Simulation summary

- AlB2-type TiB2 (P6/mmm), neutral O interstitial, 24-atom cell: TPSS density of states within about 0.4 eV of the Fermi energy 0.186 states/eV per atom
- orthorhombic Cu3CdAl8 (Cmmm), Au replacing Cu (Au_Cu) (site 2 of 2), substituted fraction x = 1/6: DFT-PBEsol density of states within about 0.4 eV of the Fermi energy 0.268 states/eV per atom
- tetragonal Ru2CoCuAl8 (P4/mmm), neutral Cu on the Al site (Cu_Al), calculated in a cell of 24 atoms: DFT (LDA) density of states within about 0.4 eV of the Fermi energy 0.393 states/eV per atom
- hexagonal MoCu2Rh (P-6m2), Mn replacing Mo (Mn_Mo), Mn doping level: 25%: DFT (LDA) density of states within about 0.4 eV of the Fermi energy 0.870 states/eV per atom
- tetragonal CsNa3 (P4/mmm): SCAN density of states within about 0.4 eV of the Fermi energy 0.672 states/eV per atom
- ReSi (P213), Cd substituting for Re, 1 in 16: DFT-PBE density of states within about 0.4 eV of the Fermi energy 0.581 states/eV per atom
- hexagonal LiCdSn (P6_3/mmc): DFT-PBE density of states within about 0.4 eV of the Fermi energy 0.370 states/eV per atom
- monoclinic PdNi4 (C2/m): DFT-PBEsol density of states within about 0.4 eV of the Fermi energy 1.575 states/eV per atom, electron spin polarization in an energy window around E_F -65.53 %, largest local magnetic moment (spin contribution) 0.713 μ_B